DFT results

La3CrAl3Ge2 (P-62m), (10-10) surface, 18.6 Å film by GGA-PBEsol => magnetic moment 0.32 μB per atom